DFT results

compound & space group & case & method & remark & result \\
\hline
gallium-doped wurtzite Zn$_{0.67}$Mg$_{0.33}$O (12.5% of the cation sites) with 6.25% compensating cation vacancies & - & zero stress, one Zn$_{23}$Mg$_{16}$Ga$_{6}$O$_{48}$ SQS supercell, best unconstrained minimum-energy path found for switching 48 f.u. & r2SCAN+rVV10 & - & volume per cation site (at the transition state) 23.22 Å³; c/a ratio (at the transition state) 1.569; theoretical band gap (at the transition state) 1.91 eV \\
initially bare TiN(100), then modified (N replaced by O: 5.6 per nm²) & - & recoil ejection of O from the surface, kick along the outward normal to the O atom, which has 5 O-Ti bonds to the surface and lies 0.16 Å below the highest atom, 0.71 nm² cell at 0 K, one trajectory after a recoil of 9.549 eV & r2SCAN molecular dynamics & - & force pulling the O back (at 49.33 fs) 0.56 eV/Å; force pulling the O back (at 59.49 fs) 0.28 eV/Å \\
oxygen vacancy (V_O) in amorphous indium gallium zinc oxide with In:Ga:Zn = 1:3:2 & - & 168-atom model no. 1 & HSE06 (relaxed in HSE06) + transition-state theory with r2SCAN prefactors & a learned potential made the glass; not checked against measurements; corrected for the glass's own relaxation & activation energy of the defect's diffusivity (charge +2, 100 to 400 °C) 1.65 eV; log10 of the diffusivity's Arrhenius prefactor in cm²/s (charge +2, 100 to 400 °C) -1.5 \\
gaseous W(NtBu)2 & - & name: bis(tert-butylimido)tungsten & binary-encounter-Bethe (BEB) theory on Hartree-Fock orbitals with an ωB97M-V threshold & not checked against measurements; Hartree-Fock's electronic state may differ from DFT's; spin-contaminated & peak total electron-impact ionization cross section 30.4 Å²; electron energy at the peak of the ionization cross section 74 eV \\
third intermediate in the aqueous cleavage of the Si-N bond of Si(NH2)2F-NHSiH3 (a cluster model of silicon nitride) by water & - & 1 further explicit water, in pure water, associative path; at this point: adduct & B3LYP-D4/C-PCM & - & Si-N distance (bond to the leaving group) 2.030 Å; Si-O distance (new bond) 1.589 Å; angle between the new bond and the bond to the leaving group 92 degrees \\
single Cr atom on free-standing monolayer 1H-MoSe$_{2}$ with one Se of the top layer substituted by O & - & - & RPBE on r2SCAN+rVV10 geometries & the same calculation in r2SCAN+rVV10 missed its lab check & binding energy (at its deepest site, against the free atom, positive if bound) 0.81 eV; energy relative to the free atom (at the transition state for passing through) 1.04 eV; energy relative to an adatom on the pristine sheet (at its deepest site) -0.17 eV; energy relative to an adatom on the pristine sheet (at the transition state for passing through) 1.69 eV \\
slab model of the monoclinic ZrO$_{2}$ ($\bar{1}$11) surface (P21/c, free-standing, 6 cation layers) & - & bare, doped with 1 Ti for Zr per 44 Å² cell, dopants in the second cation layer & PBEsol on r2SCAN+rVV10 geometries & not checked against measurements & solution energy (taking up rutile TiO2 and giving off monoclinic ZrO2) 0.358 eV per Ti; change on doping in the vacuum-level step (face near the dopants minus far face) 0.03 eV \\
bare Cu(111) surface & - & ordered monolayer of the phosphonic acid C4H11O3P (R-PO(OH)2 → RPO3H* + ½ H2, R = butyl), 3.64 × 10¹⁴ molecules/cm², 1 per cell & rev-vdW-DF2 & this kind of calculation missed its lab check; such tilts were far too large & tilt of the tails from the surface normal 51 degrees \\
Re3B & Cmcm & r2SCAN structure, axes a < c < b & PBEsol + Boltzmann transport with a constant mean free path & the same calculation in r2SCAN missed its lab check; so anisotropic that a polycrystal's value can lie far from the mean & apparent carrier density from the size of the mean Hall coefficient at 295 K 5.28 ×10²² cm⁻³; Hall mobility at 295 K per nm of mean free path 1.27 cm²/(V s) \\
Sr$_{2}$Pd$_{3}$P$_{3}$ & Immm & structure optimized with r2SCAN, axes chosen so that c > b > a & PBEsol + Boltzmann transport with a constant relaxation time & the same calculation in r2SCAN missed its lab check on Hall coefficients for a constant mean free path; a component's sign depends on the scattering that is assumed; so anisotropic that a polycrystal's value can lie far from the mean & ordinary weak-field Hall coefficient at 295 K (negative if electron-like) (field along a) -1.05 ×10⁻¹⁰ m³/C; ordinary weak-field Hall coefficient at 295 K (negative if electron-like) (field along b) 4.78 ×10⁻¹⁰ m³/C; ordinary weak-field Hall coefficient at 295 K (negative if electron-like) (field along c) 0.509 ×10⁻¹⁰ m³/C; ordinary weak-field Hall coefficient at 295 K (negative if electron-like) (averaged over directions) 1.41 ×10⁻¹⁰ m³/C \\
PF adsorbed on Mo(110) & - & - & r2SCAN+rVV10//rev-vdW-DF2 & the same calculation in rev-vdW-DF2 missed its lab check; some starts fell apart, so it may be short-lived & formation energy (against HF(g), PH3(g) and H2(g)) -2.87 eV \\
the gas-phase dissociative ionization e⁻ + IrCl3Br → IrCl2Br + Cl⁺ + 2 e⁻ & - & - & ωB97M-V//ωB97X-D3(BJ) & not checked against measurements; a ground state's spin is unsure & thermochemical threshold energy at 0 K 15.04 eV \\
gas-phase dissociation AlMe2(Me-amd)⁻ → AlMe2⁻ + Me-amd & - & Me-amd: N,N'-dimethylacetamidinato & ωB97M-V//ωB97X-D3(BJ) & not checked against measurements; the ion is at best metastable; a dipole-bound anion wouldn't show in this basis & dissociation energy at 0 K 3.56 eV \\
m-zirconium oxide & - & complex of fluorine on the oxygen site and nitrogen on the oxygen site, most stable geometry for each charge state & HSE06 & not checked against measurements & relaxation volume (charge 0) 1.8 Å³; slope of the formation energy with tensile biaxial strain in the (001) plane (charge 0) -39 meV/%; slope of the formation energy with tensile strain under uniaxial stress along [100] (charge 0) -23 meV/% \\
bare Re(0001) & - & etch step HF(g) → F (on 3 Re) + H (on 3 Re) (HF breaking its H-F bond), 1.05 nm² cell & transition-state theory on r2SCAN+rVV10 & not checked against measurements & log10 of the rate of crossing the barrier in s⁻¹ (from the gas at 1 Torr, per free site, 250 °C) 4.9; log10 of the rate of crossing the barrier in s⁻¹ (from the gas at 1 Torr, per free site, 600 °C) 4.3; log10 of the rate constant of crossing the barrier in s⁻¹ (from the adsorbed state, 25 °C) 10.0; log10 of the rate constant of crossing the barrier in s⁻¹ (from the adsorbed state, 250 °C) 10.9; log10 of the rate constant of crossing the barrier in s⁻¹ (from the adsorbed state, 600 °C) 11.3 \\
gaseous ZrCp(OH)3 & - & name: (cyclopentadienyl)trihydroxozirconium & PBE0-D3(BJ)//ωB97X-D3(BJ) & not checked against measurements; the ion is at best metastable & adiabatic electron affinity -0.45 eV; anion vertical detachment energy 0.83 eV \\
amorphous InGaZnO4 & - & O atom (bonded to 2 In and 1 Ga; 2.77 Å from the defect) at an O vacancy holding one H (charge +1; as H on metal; the missing O was bonded to 3 In; nearest metals In at 2.0 Å, In at 2.1 Å, In at 2.3 Å, Zn at 3.1 Å and In at 3.1 Å) & LAK on r2SCAN geometries & such values missed their lab check; a learned potential made the glass & quadrupole coupling C_Q of ¹⁷O 4.71 MHz \\
clean Co(0001) surface & - & C atom (bonded to 3 H and C) of intact adsorbed acetic acid, coverage 1.19 × 10¹⁴ cm⁻² & r2SCAN ΔSCF on r2SCAN+rVV10 geometries & not checked against measurements; the hole is probably overscreened in this small cell & core-level C 1s binding-energy shift (relative to C bonded to 3 H and C in gaseous AcOH, after adding the adsorbate-free surface's work function) -0.51 eV; final-state (screening) part of the C 1s shift (relative to C bonded to 3 H and C in gaseous AcOH, after adding the adsorbate-free surface's work function) -2.13 eV \\
ordered Hf$_{0.5}$Zr$_{0.5}$O$_{2}$ & Pc & oxygen-site vacancy, O position, neighbour shell 2 Hf + 2 Zr averaging 2.19 Å, spin moment 0 μB at q = 0, 1 μB at q = -1, metastable at q = 0 & r²SCAN & the host also self-traps holes; such energies were too low in their lab check & vertical emission energy if radiative (hole capture at charge -1) 3.45 eV \\
α-cristobalite SiO$_{2}$(101) surface with 4.9 single silanols/nm² & - & etch step (*O)SiF3 + MeOH(g) → *OH + SiF3(OCH3)(g) (MeOH breaking the last Si-O back bond; once the site has reacted with 2 HF), A$_{cell}$ = 1.63 nm² & HSE06-D3(BJ)//r2SCAN+rVV10 & r2SCAN+rVV10 missed its lab check on barriers; a higher saddle may lie on the way; the saddle covers only a later part of the step; the saddle covers only part of the step & reverse barrier (from the adsorbed products) 0.97 eV \\
CpH adsorbed on bare Rh(111) & - & non-dissociative adsorption, θ = 1.01 nm⁻² & r2SCAN+rVV10 & this method missed its lab check & adsorption energy (negative if bound) -2.63 eV \\
the reaction CoCl2* → CoCl* + Cl* on Co/Si-terminated CoSi(100) & - & - & harmonic transition-state theory on rev-vdW-DF2 & this method missed its lab check on barriers & log10 of the forward rate constant in s⁻¹ (200 °C) 6.1; log10 of the forward rate constant in s⁻¹ (300 °C) 7.3; log10 of the forward rate constant in s⁻¹ (400 °C) 8.1; log10 of the backward rate constant in s⁻¹ (300 °C, per site at unit coverages) 10.9; log10 of the reaction probability per collision from the gas (300 °C) 0.0 \\
wurtzite GaN containing 33.3 at.% indium relative to total cations & - & (0001)-oriented film at +2% biaxial strain, single Ga$_{32}$In$_{16}$N$_{48}$ special quasirandom structure, monodomain & PBEsol & not checked against measurements & elastic constant C11 261 GPa; elastic constant C12 95 GPa; elastic constant C13 86 GPa; elastic constant C33 276 GPa; elastic constant C44 76 GPa \\
TiCl$_{4}$ on the unhydroxylated clean wz-ZnO(10$\bar{1}$0) surface & - & non-dissociative adsorption, θ = 0.75 nm⁻² & r2SCAN+rVV10 & at best metastable, as a reacted form is lower in r2SCAN+rVV10 & shortest bond from adsorbate Cl to surface Zn 2.29 Å; shortest bond from adsorbate Ti to surface O 1.87 Å; largest change in Ti-Cl bond length on adsorption 0.346 Å \\
bixbyite indium sesquioxide & - & sulfur diffusing interstitially, path: the lowest for long-range travel, charge +2 & r²SCAN & a rival form or path lies close; not checked against measurements & lowest principal value of the saddle's elastic dipole less the ground state's orientation average (positive if it expands the crystal) -7.3 eV; middle principal value of the saddle's elastic dipole less the ground state's orientation average (positive if it expands the crystal) -5.8 eV; highest principal value of the saddle's elastic dipole less the ground state's orientation average (positive if it expands the crystal) 11.7 eV \\
otherwise H-covered Si(001)-2×1 & - & reaction GeH4(g) → GeH3* + H* (dissociative adsorption) at neighbouring atoms of two dimers in one row (bare Si and bare Si), 2.36 nm² cell & transition-state theory on r2SCAN+rVV10 & this method missed its lab check on barriers; the saddle may be that of another motion & log10 of the rate of crossing the barrier in s⁻¹ (from the gas at 1 Torr, per free site, 400 °C) 3.5; log10 of the rate of crossing the barrier in s⁻¹ (from the gas at 1 Torr, per free site, 600 °C) 3.5; log10 of the rate of crossing the barrier in s⁻¹ (from the gas at 1 Torr, per free site, 800 °C) 3.5; log10 of the rate of crossing the barrier in s⁻¹ (from the gas at 1 Torr, per free site, 1000 °C) 3.5 \\
cobalt cluster (n = 3) on a bare NiAl(110) substrate & - & most stable structure that is 3D or stands on the surface & r2SCAN+rVV10 & - & shortest Co-Co distance within the cluster 2.28 Å; shortest distance to a surface Ni atom 2.37 Å; net Bader charge on the cluster -0.58 e; net Hirshfeld spin moment on the cluster 6.3 μB; adhesion energy against the free cluster frozen in this shape (positive if bound) 5.47 eV \\
freestanding (101)-oriented tetragonal HfO$_{2}$ (P42/nmc) thin film with a thickness of 6 cation layers & - & indexed on a 3.6 × 3.6 × 5.2 Å cell, 1×2 cell, bare, doped with 2 Al for Hf and 1 O vacancy per 89 Å² cell, dopants in the second cation layer & r2SCAN+rVV10 & not checked against measurements; the doped film is only metastable & mean effective coordination number of Al 4.0; mean bond length of Al 1.809 Å; mean Bader charge of Al 2.50 e; shortest distance from Al to Al 5.99 Å; shortest distance from Al to O vacancy 2.22 Å; mean change in the bond vectors far from the dopants 0.04 Å \\
4-formula-unit SrTiO$_{3}$ perovskite supercell with 1 La substituted for Sr and 1 Al for Ti & - & lowest arrangement found, (111) film at -2% biaxial strain, space group P1, pseudocubic axes a ≤ b ≤ c & PBEsol on r2SCAN+rVV10 geometries & not checked against measurements; for one orientation of the dopants & mean Born effective charge of Ti along a 6.33 e; mean Born effective charge of Ti along b 6.62 e; mean Born effective charge of Ti along c 6.43 e; mean Born effective charge of Al along a 3.88 e; mean Born effective charge of Al along b 3.83 e; mean Born effective charge of Al along c 3.95 e \\
non-crystalline In-Zn oxide of metal composition In:Zn = 1:3 & - & O atom (of a hydroxyl; neighbours Zn at 1.96 Å (which has 4 O), Zn at 2.10 Å (5 O), Zn at 2.13 Å (4 O); H at 0.981 Å; 0.98 Å from the defect) at interstitial H (charge +1; as a hydroxyl; nearest metals Zn at 2.5 Å, Zn at 2.5 Å, Zn at 2.6 Å, Zn at 2.6 Å and Zn at 2.6 Å) & LAK with a full core hole on r2SCAN geometries & such values missed their lab check; a learned potential made the glass; includes a lasting rearrangement of the glass & shift of the onset of the O K-edge absorption (relative to the same atom without the defect) 2.08 eV; shift of the centroid of the O K-edge absorption (relative to the same atom without the defect) 0.98 eV \\
aniline adsorbed on bare NiSi(010), in the setting Pnma, whose b is the shortest axis & - & non-dissociative adsorption, θ = 0.89 nm⁻² & r2SCAN+rVV10 & the thin slab distorts; the surface is metastable, as it has a lower form & deformation energy of the surface 0.48 eV; deformation energy of the adsorbate 3.01 eV; interaction energy of the deformed adsorbate and surface -5.78 eV; nonlocal dispersion term of the adsorption energy -0.65 eV \\
α-Al2O3 & R-3c & Gd on Al's site, neutral & PBEsol (partly with r2SCAN force constants) + T-matrix & not checked against measurements & resonant phonon-scattering frequency 2.8 THz \\